PET-MAD-S 1.6 (machine-learned potential) gives Ca3SiO [Imma] (-1.2% uniaxial strain along [010]) an energy relative to the unstrained structure of 1.228 meV atom⁻¹ and a stress along the uniaxial loading direction (positive for tension) of -1.591 GPa.